DFT results

Crystal & Space group & observed & Functional & Result \\
\hline
C$_{15}$H$_{16}$AlN$_{3}$O & P$\bar{1}$, no. 2 & - & r²SCAN+rVV10 & calculated E$_{g}$ (direct) 2.29 eV \\
RbMg$_{4}$Bi$_{2}$Sb & P4/mmm, no. 123 & - & HSE06 & calculated E$_{g}$ (direct) 1.27 eV; calculated E$_{g}$ (with SOC) 0.77 eV; calculated lowest direct energy gap with spin–orbit effects 0.81 eV \\
Rb$_{2}$MgTe$_{2}$ & Ibam, no. 72 & - & r²SCAN+rVV10 & calculated E$_{g}$ (direct) 3.00 eV; calculated E$_{g}$ (with SOC) 2.74 eV \\
RbGdHgS3 & Cmcm & - & HSE06 & calculated E$_{g}$ (direct) 2.93 eV; calculated E$_{g}$ (with SOC) 2.89 eV \\
Hg$_{2}$Sn$_{3}$S$_{8}$ & C2/m, no. 12 & - & HSE06 & calculated E$_{g}$ (direct) 1.63 eV; calculated E$_{g}$ (with SOC) 1.50 eV; calculated lowest direct energy gap with spin–orbit effects 1.62 eV \\
Fr$_{2}$SrNb$_{2}$O$_{7}$ & C2/m, no. 12 & - & HSE06 & calculated E$_{g}$ (direct) 3.81 eV; calculated E$_{g}$ (with SOC) 3.14 eV; calculated lowest direct energy gap with spin–orbit effects 3.73 eV \\
Fr$_{2}$HgSe & Fm$\bar{3}$m, no. 225 & - & HSE06 & calculated E$_{g}$ (direct) 2.49 eV; calculated E$_{g}$ (with SOC) 2.14 eV; calculated lowest direct energy gap with spin–orbit effects 2.25 eV \\
In2S3 & Imm2 & In2S3 (β, tetragonal, spinel type, I41/amd): smallest direct gap = 2.03 eV & r²SCAN+rVV10 & calculated E$_{g}$ (direct) 1.26 eV \\
Fr$_{5}$CuBi$_{2}$ & R$\bar{3}$m, no. 166 & - & r²SCAN+rVV10 & calculated E$_{g}$ (direct) 0.78 eV; calculated E$_{g}$ (with SOC) 0.20 eV; calculated lowest direct energy gap with spin–orbit effects 0.48 eV \\
Sr$_{2}$NiRhO$_{6}$ & P2$_{1}$/c, no. 14 & - & HSE06 & calculated E$_{g}$ (direct) 1.34 eV \\
RhSbS & Pmn2$_{1}$, no. 31 & - & HSE06 & calculated E$_{g}$ (direct) 1.50 eV; calculated E$_{g}$ (with SOC) 0.53 eV; calculated lowest direct energy gap with spin–orbit effects 1.41 eV \\
C$_{8}$H$_{7}$N$_{3}$O$_{4}$ & P$\bar{1}$, no. 2 & - & HSE06 & calculated E$_{g}$ (direct) 3.41 eV; calculated E$_{g}$ (with SOC) 3.39 eV \\
OsTl$_{2}$I$_{2}$Br$_{4}$ & C2/m, monoclinic & - & r²SCAN+rVV10 & calculated E$_{g}$ (direct) 0.41 eV; calculated E$_{g}$ (with SOC) 0.11 eV \\
Li$_{3}$CrU$_{2}$S$_{6}$ & P$\bar{1}$, no. 2 & - & HSE06 & calculated E$_{g}$ (direct) 0.91 eV \\
CsTl$_{2}$VSe$_{4}$ & I$\bar{4}$2m, no. 121 & - & HSE06 & calculated E$_{g}$ (direct) 2.40 eV; calculated E$_{g}$ (with SOC) 2.36 eV; calculated lowest direct energy gap with spin–orbit effects 2.36 eV \\
CuZnCoF6 & C2/c & - & r²SCAN+U & calculated E$_{g}$ (direct) 1.14 eV \\